Simulation summary

In experiments on Ni2Si (Pnma), the work function is 4.94 eV. According to optB88-vdW//rev-vdW-DF2, the (110) surface plane of Ni2Si in Pnma (outer planes as cut: Ni/Ni/Si/Si at depths of 0.0/0.4/0.5/0.7 Å, axes: 5.0 × 3.7 × 7.0 Å) (remark: not checked against measurements) has a work function of 5.0 eV.
According to HSE06 + Boltzmann transport with a constant mean free path, Sc5Sn3 in P6_3/mcm (r2SCAN-optimized geometry) (remark: the same calculation in r2SCAN missed its lab check; a component's sign depends on the scattering that is assumed) has an ordinary weak-field Hall coefficient at 295 K (negative if electron-like) (field along a) of -4.62 ×10⁻¹⁰ m³/C, an ordinary weak-field Hall coefficient at 295 K (negative if electron-like) (field along c) of -3.16 ×10⁻¹⁰ m³/C and an ordinary weak-field Hall coefficient at 295 K (negative if electron-like) (averaged over directions) of -4.13 ×10⁻¹⁰ m³/C.
At the a collision-limit estimate on ωB97M(2)//PBE0-D3(BJ) level, the gas-phase reaction SiMe3(NHSiMe3) → SiMe2(NHSiMe3) + Me (remark: not checked against measurements) shows a log10 of an upper bound on the high-pressure rate constant in s⁻¹ (200 °C) of -24.3, a log10 of an upper bound on the high-pressure rate constant in s⁻¹ (300 °C) of -16.8 and a log10 of an upper bound on the high-pressure rate constant in s⁻¹ (400 °C) of -11.5.
According to PBEsol, a 3-atom Cu cluster on bare Si0.5Ge0.5(100), with buckled dimers (p(2×2)) (unreacted with the surface) (remark: the same calculation in r2SCAN+rVV10 missed its lab check; may include a change of the surface itself; an atom lies within the surface) has an energy of the heaped or upright form less the flat-lying form of -0.03 eV.
According to ωB97M-V//ωB97X-D3(BJ), the gas-phase dissociation RuO2F2 → RuOF2 + O (remark: not checked against measurements; unsure, as CCSD(T) disagrees) has a bond dissociation energy at 0 K of 3.22 eV.
At the r2SCAN level, the (311) surface of Si in Fd-3m (18.0 Å slab, relaxed in the 1×1 cell, cut between atomic planes 0.41 Å apart, for the Si atom 2.09 Å below the outermost atom) shows an outward displacement from the bulk site of 0.00 Å, a lateral displacement from the bulk site of 0.01 Å, a Bader charge of 0.06 e and a shortest Si-Si distance of 2.351 Å.
According to r2SCAN, an O atom (bonded to 1 In and 2 Zn; 1.57 Å from the defect) at interstitial H (charge +1; as a hydroxyl; nearest metals Zn at 2.2 Å, Zn at 2.3 Å, In at 2.7 Å, In at 2.7 Å and In at 2.8 Å) in amorphous In-Ga-Zn oxide (In:Ga:Zn = 4:1:1) (remark: not checked against measurements; a learned potential made the glass; includes a lasting rearrangement of the glass; without the cell's charged background, about 0.2 eV higher per unit of positive charge; with the core hole its sign may differ) has an initial-state O 1s binding-energy shift (relative to its element's mean in the defect-free film) of -0.33 eV and an initial-state O 1s binding-energy shift (relative to the same atom without the defect) of -0.01 eV.
According to CCSD(T)//ωB97X-D3(BJ), ion-pair dissociation of gaseous AsS into As⁺ and S⁻ by electron impact (remark: not checked against measurements; an atom's spin-orbit lowering may be too small) has a thermochemical threshold energy at 0 K of 11.59 eV.
According to rev-vdW-DF2, the reaction SiH2Cl* → SiH2* + Cl* on Si-terminated C54-TiSi2(111) (remark: not checked against measurements) has a reaction energy (each species adsorbed separately) of 0.00 eV.
According to ωB97M-V/SMD//B3LYP-D4 with 12 explicit outer waters, [Ba(NH3)(OH)(H2O)5]⁺(aq) (capped octahedral, singlet) has a total intrinsic atomic orbital charge on the outer waters of 0.09 e.
According to HSE06, a substitutional gold impurity at the hafnium site in monoclinic HfO2 in P2_1/c (net magnetization 1 μB (q = -2), 0 μB (q = -3)) (remark: it has rearranged away from the named sites; the carrier changes its orbital on the way; one vibration describes it poorly; such barriers missed their lab check, and real ones can be far lower) has a classical capture barrier from the configuration-coordinate curves (electron capture at charge -2) of 0.17 eV and a Marcus capture barrier (electron capture at charge -2) of 0.01 eV.
At the transition-state theory on optB88-vdW//r2SCAN+rVV10 level, the reaction N-H* + MoCl5 → N-MoCl4* + HCl at a full inhibitor layer of trichloro(propyl)silane (bound by Si(nPr)Cl3 + H* → SiC3H7Cl2* + HCl; 2.6 per nm²) on a-Si3N4 with an areal density of 4.3 per nm² for NH2 and 4.3 per nm² for NH (surface cell area 1.16 nm², p = 10 Pa) (remark: not checked against measurements; from a constrained structure, not a true saddle; its edge-sharing tetrahedra may be unusually reactive; one patch of a glass that a learned potential made; the slab has a lower form; with estimated vibrations) shows a Arrhenius activation energy of the reaction from the adsorbed state (400 °C) of 1.98 eV, a log10 of the rate constant of the reaction from the adsorbed state in s⁻¹ (400 °C) of -4.1, a log10 of the reverse rate constant in s⁻¹ (400 °C) of 11.9 and a log10 of the reaction probability per collision (400 °C) of -14.6.
According to HSE06 on r2SCAN geometries, an O atom (bonded to 2 In, 1 Ga and 1 Zn; 3.65 Å from the defect) at an O vacancy holding one H (charge -1; as H on metal; the missing O was bonded to 1 In and 2 Ga; nearest metals Ga at 1.5 Å, Zn at 1.6 Å, Zn at 2.3 Å, Ga at 2.5 Å and Ga at 3.0 Å) in amorphous InGaZnO4 (remark: such values missed their lab check; a learned potential made the glass; metals trap two of the electrons, and in HSE06 such forms are almost never as stable as charge +1) has a quadrupole coupling C_Q of ¹⁷O of -1.26 MHz.
At the HSE06 (relaxed in HSE06) level, interstitial H in amorphous In-Ga-Zn oxide (In:Ga:Zn = 1:2:1) (remark: a learned potential made the glass; probably too shallow; leaves out levels buried in the valence band) shows a standard deviation over sites of the filled Kohn-Sham level of H (charge -1) of 0.17 eV.
At the LDA level, t-phase ZrO2 (space group P42/nmc) (epitaxially strained to the (101) plane of the polar phase at 0% biaxial strain, in its own lowest-energy orientation) (remark: the same calculation in r2SCAN+rVV10 missed its lab check) shows a mean static permittivity (at fixed strain) of 40.3, a static permittivity normal to the film (at fixed strain, with its fourfold axis at about 45° to the film's normal) of 34.8, a lowest principal static permittivity (at fixed strain) of 20.0, a middle principal static permittivity (at fixed strain) of 49.4 and a highest principal static permittivity (at fixed strain) of 51.4.
At the HSE06 on r2SCAN+rVV10 geometries level, polar orthorhombic (Pca21) ZrO2 with Y on 6.25% of the cation sites and compensating vacancies on 1.56% of the O sites (film orientation (111), biaxial strain -1%, one Zr30Y2O63 SQS, switching path: uniform, polar ↔ spacer layer swap) shows a calculated band gap (at the transition state) of 5.1 eV.
At the HSE06-D3(BJ)//r2SCAN+rVV10 level, the etch step *TiF + HF(g) → *TiF-F + H (on 1 OH) (HF splitting its H-F bond; once the site has reacted with 1 HF) on unmodified anatase TiO2(001) (in-plane supercell area: 1.28 nm2) (remark: not checked against measurements; a barrierless path may exist; a lower path may exist) shows an activation barrier (from the adsorbed state) of 0.96 eV, a transition-state energy (relative to the separated reactants) of 0.32 eV and a reverse barrier of 1.02 eV.
According to rev-vdW-DF2, the reaction Al(CH3)3Cl* → Al(CH3)2Cl* + CH3* on Rh(111) (remark: this method puts whole depositions too far uphill; a pose with a barely broken bond is lower) has a reaction energy (each species adsorbed separately) of -1.29 eV.
According to HSE06, fluorine incorporated in place of oxygen in an amorphous oxide of In, Ga and Zn in the atomic ratio 2:1:2 (O site, d(O–Zn) = 1.93, 1.93 Å and d(O–In) = 2.16, 2.22 Å in the defect-free cell, EF = E_CBM, chemical potentials from ½F2 and ½O2) (remark: a learned potential made the glass; not checked against measurements; one site in one model; includes a lasting rearrangement of the glass) has a formation energy (charge -1) of 1.11 eV.
At the PBEsol level, the band of the Ge-O stretch of OH bonded to Ge and Hf (one mode per cell) at the reacting site after the step O-H* + HfCl4 → O-HfCl3* + HCl on Ge(100)-(2×1), with one OH and one H on each dimer, and every OH on the same side of the row (1.3 nm² cell) (remark: not checked against measurements; the product may have lower forms; rough, from few k-points) shows an infrared intensity (per cell, summed over both in-plane directions) of 69 km/mol.
According to r2SCAN+rVV10, polar orthorhombic (space group No. 29) Hf0.5Zr0.5O2 co-substituted with Y (6.25% of cation sites) and Sc (6.25% of cation sites) plus compensating O-site vacancies (3.12% of O sites) (zero stress, single Hf14Zr14Y2Sc2O62 SQS cell, homogeneous polarization switching with polar and spacer layers interchanged) (remark: the polar phase is strongly distorted) has a mean travel of the anions relative to the cations of 0.393 Å and an effective charge of an anion over its travel of -1.98 e.
According to BEEF-vdW on rescaled rev-vdW-DF2 geometries, Br in place of one Si atom 4.5 Å below the Si-terminated hexagonal MoSi2(10-11) surface (remark: the same calculation in rev-vdW-DF2 missed its lab check on pure metals) has a substitution energy (Br taken from gaseous HBr minus ½ H2, Si returned to solid Si) of 4.60 eV.
According to ωB97M-V//ωB97X-D3(BJ), gaseous PFCl (name: chlorofluorophosphorus) (remark: not checked against measurements) has a vertical ionization energy of 8.80 eV, an adiabatic ionization energy of 8.58 eV, a vertical electron affinity of 0.95 eV, an adiabatic electron affinity of 1.22 eV and an anion vertical detachment energy of 1.44 eV.
At the PBEsol on r2SCAN geometries level, Al migration by the vacancy mechanism in MoC in P-6m2 (on Mo's site, paired with a vacancy of Mo, rich limits set by the pure elements or spontaneous vacancies, ignoring other compounds) (remark: the same calculation in r2SCAN missed its lab check; diffusion in real samples may be far faster) shows an activation energy of diffusion with equilibrium vacancies (Mo-rich) of 8.64 eV and an activation energy of diffusion with equilibrium vacancies (C-rich) of 8.19 eV.
At the r2SCAN with semicore states level, a Ga atom (bonded to 4 O at 1.83 to 1.91 Å) in amorphous mixed oxide of indium, gallium and zinc in the atomic proportions 3:1:2 (melt-quench model no. 5, without defects) (remark: such values missed their lab check; a learned potential made the glass) shows a quadrupole coupling C_Q of ⁷¹Ga of -14.6 MHz.
According to optB88-vdW//r2SCAN+rVV10, the reaction O-H* + MoCl5 → O-MoCl4* + HCl at a full inhibitor layer of acetic acid (bound by AcOH + OH* → C2H3O2* + H2O; 5.4 per nm²) on amorphous Al2O3 with 7.2 OH per 100 Å² of surface (1.11 nm² periodic slab model) (remark: not checked against measurements; a product has no bond to the surface, and might desorb; a surface atom is drawn up, over an unknown barrier; one patch of a glass that a learned potential made; other bonds change too; the reference layer relaxed to a lower form; the slab has a lower form) has a reaction energy (from the separated reactants to the adsorbed products) of 0.58 eV and a reaction energy (from the separated reactants to the separated products) of 0.90 eV.
At the optB88-vdW//rev-vdW-DF2 level, *CCHCH2O + *O → *CCHCHO + *OH on Co(0001) (remark: the same calculation in rev-vdW-DF2 missed its lab check) shows an activation barrier from the separately adsorbed reactants of 1.15 eV.
At the PBEsol ΔSCF on r2SCAN+rVV10 geometries level, a surface O atom (bonded to H and Si, and to Hf of the adsorbate; donating an H bond to O; level with the adsorbate-free surface's top heavy atom) beside the adsorbed product of the step O-H* + HfCl4 → O-HfCl3* + HCl on OH-terminated α-cristobalite SiO2(101) bearing 4.9 single Si–OH groups per square nanometer (surface concentration Γ = 0.61 nm⁻²) (remark: its lab check passed, but had no case like this; the product may have lower forms) shows a core-level O 1s binding energy (from the vacuum level of the adsorbate-free surface, calibrated to one measured line) of 539.21 eV and a core-level O 1s binding-energy shift (relative to the substrate's own line) of 1.27 eV.
According to BEEF-vdW on rescaled rev-vdW-DF2 geometries, Pt in place of one Ir atom 4.4 Å below the Ir(111) surface (remark: the same calculation in rev-vdW-DF2 missed its lab check on pure metals) has a substitution energy (Pt taken from solid Pt, Ir returned to solid Ir) of 0.25 eV.
According to scalar-relativistic MP2, a neutral As atom interacting with a neutral Hg atom in vacuum (lowest-energy state found, with respect to the isolated atoms) (remark: not checked against measurements) has an interaction energy (0.5 Å apart) of 3158.3 eV, an interaction energy (0.6 Å apart) of 1665.8 eV, an interaction energy (0.7 Å apart) of 949.8 eV, an interaction energy (0.8 Å apart) of 574.4 eV, an interaction energy (0.9 Å apart) of 356.4 eV and an interaction energy (1 Å apart) of 223.2 eV.
At the transition-state theory on r2SCAN+rVV10 level, one CO molecule in porous OSG low-k dielectric (SiCOH) with Si:CH3 = 3:2 (represented by Si27C18O45H54) (remark: not checked against measurements; the glass is a bond-switching model; uncertain by an order of magnitude or more; a real film may be far more permeable; in some cells what the saddle joins is unconfirmed, or a lower path may be missing, or the top is approximate, as no saddle converged, or the gas only turns or shifts at the saddle) shows a log10 of the permeability in mol/(m s Pa) (dilute gas, 25 °C, median over 5 cells) of -11.7, a log10 of the permeability in mol/(m s Pa) (dilute gas, 200 °C, median over 5 cells) of -12.1 and a log10 of the permeability in mol/(m s Pa) (dilute gas, 400 °C, median over 5 cells) of -12.3.
At the PBEsol (partly with r2SCAN force constants) + T-matrix and Boltzmann transport level, oxygen in an interstitial position in cubic BAs in F-43m (charge q = 0, n_def = 1×10²⁰ cm⁻³) (remark: the same calculation in r2SCAN missed its lab check; from a small supercell, whose images affect the defect strongly; rough, as an atom is too loosely held to be harmonic) shows a lattice thermal conductivity at 300 K (with only the defect's force-constant change, as if it had no mass) of 210 W/(m K).